Computed values

Formula	Symmetry	Theory	Computed minimum direct band gap [eV]
Mg3SeO6	R-3	HSE06	4.88
TaCl4	No. 12	HSE06	2.20
Te4Se5	No. 5	HSE06	1.15
Pb2ZnF6	No. 64	HSE06	6.06
Hf4TaNb3O18	No. 1	HSE06	4.21
TlScS2	No. 194	r2SCAN+rVV10	1.94
BiCrS3	No. 62	r2SCAN	1.54
SrMn3O4	No. 121	r2SCAN+U	1.34